DFT results

Task: estimate the transition-state theory on optB88-vdW//r2SCAN+rVV10 result for the reaction RuO4 → RuO3* + O* at a full inhibitor layer of pyridine (bound by pyridine → C5H4N* + ½ H2; 4.7 per nm²), less one molecule per cell, on clean Cu(111) (surface cell area 1.48 nm², p = 10 Pa) (remark: not checked against measurements; the product can fall back, so it assumes a further step that takes 1 s; with estimated vibrations).
Answer: log10 of the net rate per site in s⁻¹, ignoring competing reactions (150 °C) -4.1, log10 of the net rate per site in s⁻¹, ignoring competing reactions (250 °C) -3.2 and log10 of the net rate per site in s⁻¹, ignoring competing reactions (350 °C) -2.5

Q: What does r2SCAN+rVV10 give for an F atom (bonded to Si of the surface; accepting an H bond from F) of reacted XeF2 (split into Xe (with no bond to the surface), F (on Si) and HF (with H from the slab, with no bond to the surface)) on Si(111) surface with each outermost Si atom capped by one H atom (adsorption density 0.87 nm⁻²) (remark: other products may be lower)?
A: The bond length F-Si (to the surface) is 1.65 Å, the hydrogen-bond length from H to its acceptor (accepted from F) is 1.72 Å and the height above the adsorbate-free surface's top heavy atom is 1.6 Å.

Task: estimate the r2SCAN meta-GGA result for one additional F atom incorporated in an amorphous WSi2 matrix (averaged over structural models) (remark: not checked against measurements; a cell of the glass isn't fully settled; a most stable site has a host atom moved to another place, and a lower one may have been missed; a learned potential made the glass).
Answer: zero-point correction to the solution energy at the most stable site (from F2 gas) 0.03 eV

Task: estimate the scalar-relativistic LDA result for an isolated system of one neutral cobalt atom and one neutral cadmium atom (lowest electronic state found, relative to the separated-atom limit) (remark: not checked against measurements).
Answer: interaction energy (1.3 Å apart) 36.82 eV, interaction energy (1.4 Å apart) 23.35 eV, interaction energy (1.5 Å apart) 14.73 eV, interaction energy (1.6 Å apart) 9.069 eV, interaction energy (1.8 Å apart) 3.105 eV and interaction energy (2 Å apart) 0.387 eV

Task: estimate the a collision-limit estimate on CCSD(T)//PBE0-D3(BJ) result for the gas-phase reaction AlMe3(OH2) → AlMe3 + H2O (remark: not checked against measurements).
Answer: log10 of an upper bound on the high-pressure rate constant in s⁻¹ (200 °C) 9.6, log10 of an upper bound on the high-pressure rate constant in s⁻¹ (300 °C) 10.7 and log10 of an upper bound on the high-pressure rate constant in s⁻¹ (400 °C) 11.5

Q: What does r2SCAN+rVV10//rev-vdW-DF2 give for AlClI2(ads) → AlI2(ads) + Cl(ads) on NiAl(110) with mixed Al/Ni termination (remark: the same calculation in rev-vdW-DF2 missed its lab check; a pose with a barely broken bond is lower)?
A: The activation barrier from the adsorbed reactant is 0.46 eV.

Q: What does transition-state theory on r2SCAN+rVV10 give for RuO4 adsorbed on a full inhibitor layer of thiophene (bound by thiophene → C4H3S* + ½ H2; 3.9 per nm²), less one molecule per cell, on bare TiN(100) surface (1.78 nm² periodic slab model) (remark: not checked against measurements; its electronic state is in doubt; with estimated vibrations)?
A: The Arrhenius activation energy of molecular desorption (250 °C) is 4.83 eV, the log10 of the prefactor of molecular desorption in s⁻¹ (250 °C) is 17.8, the log10 of the rate constant of molecular desorption in s⁻¹ (150 °C) is -39.8, the log10 of the rate constant of molecular desorption in s⁻¹ (250 °C) is -28.8 and the log10 of the rate constant of molecular desorption in s⁻¹ (350 °C) is -21.3.

Task: estimate the r2SCAN on r2SCAN+rVV10 geometries result for a C atom (bonded to 2 H, N and C) of intact adsorbed (3-aminopropyl)triethoxysilane on hydroxylated monoclinic HfO2(-111), with 2.3 terminal OH and 2.3 bridging OH per nm² (coverage 0.76 per nm²) (remark: partly dissociated, with a bond stretched by over 18%; a bond of the surface opens).
Answer: Bader charge of C (ground state) 0.33 e, Bader charge of C (with the core hole, counting its charge) -0.76 e and adsorbate's gain of Bader electrons with the core hole (which overstates the charge transfer) 0.14

Q: What does CCSD(T)//ωB97X-D3(BJ) give for the gas-phase dissociative ionization e⁻ + n-C5H12 → CH3CH2CHCH2CH3 + H⁺ + 2 e⁻ (parent molecule: pentane)?
A: The thermochemical threshold energy at 0 K is 17.79 eV.

Task: estimate the rev-vdW-DF2 result for Mo(CH3NCH2)(N(CH3)2) adsorbed on Si-terminated tetragonal MoSi2(112) (remark: this method missed its lab check).
Answer: formation energy (against Mo(s), CH4(g), NH3(g) and H2(g)) 2.00 eV

Task: estimate the HSE06 hybrid DFT result for Zr2CuSi4 (Cmcm) (r2SCAN structure, axes c < a < b).
Answer: ballistic conductance per area (across the (111) plane) 0.335 ×10¹⁵ S/m²

Q: What does r2SCAN with HSE06 band edges give for Se_O in B-tantalum pentoxide (C2/c) (site 8f, 2 × Ta, mean distance 1.92 Å, growth optimized for incorporation, Δμ(Se) = -0.18 eV, Δμ(O) = -3.35 eV vs. elemental references) (remark: not checked against measurements)?
A: The formation energy with Fermi level at valence band top (charge +4) is -7.76 eV, the formation energy with Fermi level at valence band top (charge +3) is -4.63 eV, the formation energy with Fermi level at valence band top (charge +2) is -2.77 eV, the formation energy with Fermi level at valence band top (charge +1) is -0.06 eV, the formation energy with Fermi level at valence band top (charge 0) is 2.58 eV and the formation energy with Fermi level in mid gap is 1.72 eV.

Task: estimate the transition-state theory on RPBE//r2SCAN+rVV10 result for the reaction O-GaEt2* + NH3 → O-GaEt(NH2)* + C2H6 (co-reactant's ligand exchange; following O-H* + GaEt3 → O-GaEt2* + C2H6; the grafted Ga is bonded to one O and one OH of the surface) on α-cristobalite SiO2(101) surface with a single-silanol density of 4.9 nm⁻² (1.63 nm² simulation cell) (remark: r2SCAN+rVV10 missed its lab check on barriers).
Answer: log10 of the rate constant of crossing the barrier in s⁻¹ (from the adsorbed state, 400 °C) 2.7

Task: estimate the r2SCAN+rVV10//rev-vdW-DF2 result for H2* + Br* → HBr* + H* on the aluminum-terminated (110) surface of Al3Ta (remark: not checked against measurements).
Answer: reaction energy (each species adsorbed separately) 1.58 eV

Task: estimate the HSE06 hybrid DFT result for isolated silicon adatom on an unsupported 2H-WS2 monolayer.
Answer: most stable charge with Fermi level in mid gap 0.00 e, highest stable charge 2 e and lowest stable charge 0.00 e

Q: What does r2SCAN meta-GGA give for H at the (10-13)[1-210] symmetric tilt grain boundary in hcp Ru (interstitial, 1.5 solute atoms per nm²)?
A: The shortest H-Ru distance is 1.92 Å, the Bader charge of the H solute is -0.20 e and the expansion normal to the boundary, relative to the clean one is 0.02 Å.